DFT results

NaBaScWO6 [F-43m]
functional: r2SCAN
V/N: 13.1 Å3/atom

Si3GeN4O2 [P1]
functional: r2SCAN
enthalpy of formation: -1.47 eV/atom

BaLuPd2Ga2 [P-3m1]
functional: PBEsol
ρλ along the c-axis: 24.16 10⁻¹⁶ Ω m²
ν (Hill average): 0.369
vL (polycrystal): 3.327 km/s
isotropic aggregate VS: 1.515 km/s
θD^el: 181.0 K

KNa2TlBrCl3 [Pm]
functional: PET-OMat-S+D3(BJ) (machine-learned potential)
GH: 11.00 GPa
E_Hill: 28.28 GPa
max. Γ phonon freq. (computed cell): 178.5 cm-1
enthalpy of mixing ΔH_mix from the P2/m end members KNa2TlCl4 and KNa2TlBr4: 3.087 meV per atom
ν (Hill average): 0.286
vL (polycrystal): 3.198 km/s

Al2LaPtGa [I4mm]
functional: rVV10
enthalpy of formation: -0.87 eV/atom

NbWPd2 [Pmmm]
functional: r2SCAN
enthalpy of formation: -0.08 eV/atom

In2SbBi [P-4m2]
functional: r²SCAN+D3(BJ)
V/N: 36.3 Å3/atom

dehydroxylated pyrophyllite (Al2Si4O11) [P-1], uniaxial [010] strain of +0.75%
functional: HSE06+D3(BJ)
theoretical min. direct gap: 6.174 eV
energy difference ΔE with respect to the unstrained lattice: 0.374 meV per atom
uniaxial stress (+ tensile, − compressive): 1.254 GPa